First-principles data

[HSE06] ordered Mg0.5Cd2.5As2 in Pmmn: calculated smallest direct band-gap energy Eg,dir = 0.34 eV